Simulation summary

- Al7BN8 [Cm], substitutional Pt impurity at the B site (Pt_B), an ordered alloy: DD-RSH-CAM nearest-neighbour Pt–N distance, charge state 0 2.07 angstrom, Δr(Pt) from the lattice site, q = 0 0.34 angstrom, nearest-neighbour Pt–N distance, charge state -1 2.08 angstrom, Δr(Pt) from the lattice site, q = -1 0.38 angstrom, nearest-neighbour Pt–N distance, charge state -2 2.19 angstrom, Δr(Pt) from the lattice site, q = -2 0.38 angstrom